Q: What does TM give for MgCoPtIn (space group P4/mmm) ((1,1) superlattice) (remark: doubtful: it includes the strain energy of another functional's geometry)?
A: The formation energy is -0.27 eV per atom.